Simulation summary

## bismuth copper sulfide Bi4Cu4S9 (No. 62)
r2SCAN results
average Bader volume of Bi: 22.8 Å³
average Bader volume of Cu: 13.3 Å³
average Bader volume of S: 24.3 Å³